Calculated properties

Calculations on a Zn atom (bonded to 4 O; 3.43 Å from the defect) at an O vacancy holding two H (charge 0; as two H on metals; the missing O was bonded to 1 In and 2 Ga; nearest metals Ga at 1.6 Å, In at 2.2 Å, Ga at 2.5 Å, Zn at 2.9 Å and Ga at 3.6 Å) in low-density amorphous InGaZnO4 (5.53 g/cm³) with DFT-r2SCAN (remark: not checked against measurements; a learned potential made the glass; with the core hole its sign may differ) yield a Zn 1s BE shift (initial state only) vs. mean Zn BE of the defect-free film of 0.07 eV and a Zn 1s binding energy shift in the initial-state approximation, relative to the same atom without the defect of 0.06 eV.